formula  case  method  remark  result
single gas-phase pair of neutral Mg and Br atoms  lowest electronic state found, head-on collision, vs. center-of-mass energy  scalar-relativistic r²SCAN  not checked against measurements; the basis may hold a barely bound electron too tightly  r_min(E = 300 eV) 0.697 Å
amorphous In-Ga-Zn-O (In:Ga:Zn = 5:1:6)  Zn atom (bonded to 4 O; 3.70 Å from the defect) at an O vacancy holding one H (charge +1; as H on metal; the missing O was bonded to 4 In; nearest metals In at 1.9 Å, In at 2.3 Å, In at 2.3 Å, In at 2.4 Å and In at 3.8 Å)  DFT-r2SCAN  such values missed their lab check; a learned potential made the glass  ⁶⁷Zn NQCC (C_Q) 16.5 MHz; quadrupole asymmetry parameter η 0.73